Simulation summary

When defect complex of N_O and F near the interface of amorphous Al2O3 on amorphous InGaZnO4 (6.5 angstroms inside the InGaZnO4 (amorphous) from interface 1) is calculated with HSE (remark: one site in one model), the largest atomic Hirshfeld spin population, on N, charge state +2 is 0.94 μ_B.
We ran harmonic transition-state theory on r2SCAN+rVV10//rev-vdW-DF2 on the reaction MoH2Cp2* → MoH2(Cp)* + (Cp)* on Mo(110) precovered with 10.3 CO per nm² (1.75 nm² surface supercell) (remark: the same calculation in rev-vdW-DF2 missed its lab check on clean surfaces' barriers; the saddle has no imaginary mode on a rigid slab; any barrier to entering the layer is left out; may be too fast, as any rise to the separated fragments isn't counted) and found that its common logarithm of the reaction probability per surface collision from the gas phase at 300 °C, layer blocking not included is 0.0.
When an O atom (bonded to 4 In; 2.67 Å from the defect) at interstitial H (charge -1; as H on metal; nearest metals Zn at 1.7 Å, In at 1.9 Å, In at 2.7 Å, In at 3.1 Å and In at 3.2 Å) in non-crystalline In-Zn oxide of metal composition In:Zn = 2:1 is calculated with r²SCAN (remark: such values missed their lab check; a learned potential made the glass; usually not the lowest form at this charge), the ¹⁷O C_Q is -2.53 MHz and the EFG asymmetry parameter η is 0.52.
We ran RPBE//r2SCAN+rVV10 on the reaction N-SiH(NH2)(NMe2)* + NH3 → N-SiH(NH2)2* + HNMe2 (co-reactant's ligand exchange; following N-H* + SiH(NMe2)3 → N-SiH(NMe2)2* + HNMe2 and then N-SiH(NMe2)2* + NH3 → N-SiH(NH2)(NMe2)* + HNMe2; the grafted Si is bonded to one NH of the surface) on β-Si3N4(0001) surface with 6.0 NH2/nm² and 6.0 NH/nm² (1.50 nm² surface cell) (remark: not checked against measurements) and found that its E_ads before reaction (negative = bound) is -0.06 eV, its reaction energy from separated reactants to separated products is -0.11 eV, its E_rxn at the preferred site among those considered (non-interacting reactants to non-interacting products) is -0.08 eV, its E(adsorbed products before desorption) − E(separated reactants) is 0.02 eV and its desorption energy of the gas-phase product is -0.13 eV.
When the band of the symmetric C-H stretch of CH3 bonded to N (mixed with the C-H stretch of CH3 bonded to N; 6 modes per cell) at the reacting site after the step Hf-O-H* + Hf(NMe2)4 → Hf-O-Hf(NMe2)3* + HNMe2 (earlier: HfCl4 binds at O-H and loses Cl as HCl, then H2O replaces the grafted group's Cl with OH, releasing HCl (three times)) on α-cristobalite SiO2(101) with 4.9 single silanols per nm² (1.6 nm² cell) is calculated with r2SCAN+rVV10 (remark: such values missed their lab check in r2SCAN+rVV10; the product may have lower forms), the min. harmonic freq. in the band is 2928 cm^-1 and the ω_harm (highest mode of the band) is 2942 cm^-1.
When Li interstitial at the perfect screw (0°) dislocation in germanium in Fd-3m (Burgers vector 1/2⟨110⟩, line along ⟨110⟩, core structure: glide set, reconstructed with a double period, one defect per 16.1 Å of line) is calculated with r²SCAN (remark: this method missed its lab check in Si; the clean core has a lower form, which was corrected for), the Eb to the dislocation (Eb > 0 attractive), EF − E_VBM = 0.05 eV is 0.43 eV and the Eb to the dislocation (Eb > 0 attractive), EF − E_VBM = 0.15 eV is 0.43 eV.
When the etch step (*GeH)(*Si)2Si(OH) + HF(g) → (*GeH)(*Si)SiF(OH) + *SiH (HF breaking the Si-Si back bond) on Si0.5Ge0.5(100) terminated by Si(OH)–Ge(H) dimers, on alternate sides of the row (before the step the site Si has bonds of 1.66 (to O), 2.35 and 2.37 (to Si) and 2.47 Å (to Ge), 1.22 nm² slab cell) is calculated with HSE06-D3(BJ)//r2SCAN+rVV10 (remark: not checked against measurements; one random arrangement of the alloy), the reactant adsorption energy before reaction (negative means binding) is -0.63 eV and the energy of reaction, separated reactants to product is -0.82 eV.
When a lone Os ad-atom on Ti(0001) is calculated with GGA-PBEsol (remark: the same calculation in r2SCAN+rVV10 missed its lab check on barriers; the program warned about an electronic state), the surface migration energy by the hopping mechanism, easiest direction is 0.326 eV.
We ran PBE0-D3(BJ)//ωB97X-D3(BJ) on the gas-phase ion-pair formation e⁻ + RhCp(CO)(thf) → RhCp(thf)⁻ (as loosely held pieces) + CO⁺ + e⁻ (thf: tetrahydrofuran) (remark: not checked against measurements; a ground state's spin is unsure) and found that its thermochemical threshold Eth(0 K) is 16.06 eV.
We ran PBEsol ΔSCF on r2SCAN+rVV10 geometries on a surface As atom (bonded to 3 In, and to In of the adsorbate; 0.3 Å below the adsorbate-free surface's top heavy atom) beside the adsorbed product of the step InMe3 → InMe2* + Me* on bare InAs(110) surface (0.64 nm⁻² coverage) (remark: its lab check passed, but had no case like this; the product may have lower forms) and found that its As 3d5/2 binding energy shift relative to the substrate peak is 0.12 eV.
When a single Cu adatom on monolayer h-BN under 3% of biaxial tension is calculated with transition-state theory on rev-vdW-DF2 with r2SCAN+rVV10's prefactor (remark: the same calculation in r2SCAN+rVV10 missed its lab check on barriers), the jump rate per path along the easiest diffusion direction at 25 °C is 4.3e+10 s⁻¹.
We ran r²SCAN on a Ga atom (bonded to 4 O; 2.90 Å from the defect) at an O vacancy holding two H (charge 0; as two H on metals; the missing O was bonded to 1 In and 2 Zn; nearest metals Zn at 2.0 Å, In at 2.0 Å, Zn at 2.3 Å, In at 3.2 Å and Ga at 3.5 Å) in amorphous oxide with a metal composition of In:Ga:Zn = 3:1:2 (remark: such values missed their lab check; a learned potential made the glass) and found that its ⁷¹Ga NMR quadrupolar coupling parameter C_Q is 12.0 MHz and its EFG asymmetry parameter η is 0.20.
When Eu-doped polar orthorhombic ZrO2 (Pca2₁) with Eu on 6.25% of cation sites and charge-compensating vacancies on 1.56% of O sites (fully relaxed (zero stress), one Zr30Eu2O63 SQS realization, single ferroelectric domain, Voigt axes 1 ∥ long lattice vector and 3 ∥ P counted from fluorite) is calculated with GGA-PBEsol (remark: not checked against measurements), the 33 component of the piezoelectric strain tensor d is -1.9 pm/V, the 31 component of the piezoelectric strain tensor d is 0.5 pm/V, the 32 component of the piezoelectric strain tensor d is -3.7 pm/V, the 15 component of the piezoelectric strain tensor d is -0.4 pm/V, the 24 component of the piezoelectric strain tensor d is 12.9 pm/V and the d33,f (clamped film, along c) is -3.08 pm/V.
When a Be-for-Ga substitution next to a N-for-As substitution in cubic gallium monoarsenide (-1 charge state, C_3v configuration) is calculated with PBEsol at r2SCAN's lattice, the defect bond length d_N-Be from a single-k-point calculation in the 64-site supercell is 1.768 Å.
We ran DD-r2SCAN on a Si-for-Hf substitution in polar orthorhombic hafnium dioxide in Pca21 (total magnetic moment 1 μB for q = -1 and 0 μB for q = -2) (remark: such values missed their lab check) and found that its emission FWHM at 0 K for hole capture in charge state -2 is 0.62 eV.
When an O atom (bonded to 2 Ga and 1 Zn at 1.84 to 1.97 Å) in non-crystalline Ga-Zn oxide of metal composition Ga:Zn = 5:1 (quenched structure 4, no defects) is calculated with r2SCAN with semicore states (remark: such values missed their lab check; a learned potential made the glass), the ¹⁷O C_Q is 5.62 MHz.